First-principles data

With r2SCAN + T-matrix and Boltzmann transport, we obtain for the Au_Sn defect in rutile SnO2 (q = +1, w/o free-carrier scattering, directional avg.) (remark: this method missed its lab check on dopants that give free carriers; the defect's scattering is probably a little low) a concentration of defects at which the phonon thermal conductivity at 300 K falls by 10% of 5.6e+19 per cm³ and a concentration of defects at which the phonon thermal conductivity at 300 K falls by 50% of 7.8e+20 per cm³. Calculations on the S_C defect in 4H-SiC (4H phase, neutral defects on hexagonal C sites, average over crystal directions) with PBEsol (partly with r2SCAN force constants) + T-matrix and Boltzmann transport (remark: the same calculation in r2SCAN missed its lab check; from a small supercell, whose images affect the defect strongly) yield a concentration of defects at which the phonon thermal conductivity at 300 K falls by 10% of 6.1e+18 per cm³ and a concentration of defects at which the phonon thermal conductivity at 300 K falls by 50% of 1.1e+20 per cm³. With r2SCAN + T-matrix and Boltzmann transport, we obtain for the C_Be defect in wurtzite BeO (q = -4, C relaxed off-site to a vacancy–interstitial-like geometry, no electron–phonon scattering, isotropic average) (remark: this method missed its lab check on dopants that give free carriers; the defect's scattering is probably a little low) a concentration of defects at which the phonon thermal conductivity at 300 K falls by 10% of 2.7e+18 per cm³ and a concentration of defects at which the phonon thermal conductivity at 300 K falls by 50% of 2.9e+19 per cm³. With HSE06 (partly with r2SCAN force constants) + T-matrix and Boltzmann transport, we obtain for the H_N defect in β-Si3N4 in P63/m, hexagonal (N site at Wyckoff 2c (C_3 axis), q = 0, H relaxed off-site, orientational average) (remark: the same calculation in r2SCAN missed its lab check; this method makes the pure crystal's conductivity far too high; a defect's relative effect may be much too large; rough, as an atom is too loosely held to be harmonic) a concentration of defects at which the phonon thermal conductivity at 300 K falls by 10% of 4.2e+18 per cm³ and a concentration of defects at which the phonon thermal conductivity at 300 K falls by 50% of 5.5e+19 per cm³. Calculations on the Co_In defect in ZnInGaO4 in R3m, rhombohedral (direction-averaged, ordered cell, neutral charge state) with r2SCAN + T-matrix and Boltzmann transport (remark: this method missed its lab check; the real, disordered material conducts heat much less well) yield a concentration of defects at which the phonon thermal conductivity at 300 K falls by 10% of 1.6e+20 per cm³. Calculations on the Si_Al defect in AlSb (charge state +1, free-carrier scattering neglected) with r2SCAN + T-matrix and Boltzmann transport (remark: this method missed its lab check on dopants that give free carriers; the defect's scattering is probably a little low) yield a concentration of defects at which the phonon thermal conductivity at 300 K falls by 10% of 3e+19 per cm³ and a concentration of defects at which the phonon thermal conductivity at 300 K falls by 50% of 5.5e+20 per cm³. Calculations on the As_In defect in InP (charge state +2, free-carrier scattering neglected) with HSE06 (partly with r2SCAN force constants) + T-matrix and Boltzmann transport (remark: the same calculation in r2SCAN missed its lab check on dopants that give free carriers; the defect's scattering is probably a little low) yield a concentration of defects at which the phonon thermal conductivity at 300 K falls by 10% of 6.5e+18 per cm³ and a concentration of defects at which the phonon thermal conductivity at 300 K falls by 50% of 1e+20 per cm³. Calculations on Ge on Al's site in α-Al2O3 in R-3c (charge -1, no free-carrier scattering, averaged over directions) with PBEsol (partly with r2SCAN force constants) + T-matrix and Boltzmann transport (remark: the same calculation in r2SCAN missed its lab check on dopants that give free carriers; the defect's scattering is probably a little low) yield a concentration of defects at which the phonon thermal conductivity at 300 K falls by 10% of 2.3e+19 per cm³ and a concentration of defects at which the phonon thermal conductivity at 300 K falls by 50% of 4.1e+20 per cm³.